{"formula": "TaZrN₂", "sg": "P6̄2m, #189", "case": "lattice fixed to that of TaNbN₂", "xc": "MS2", "calculated E_gap [eV]": 0.00}
{"formula": "Ca₆GeO₈", "sg": "Fm3̄m, #225", "xc": "HSE06", "calculated E_gap [eV]": 4.37}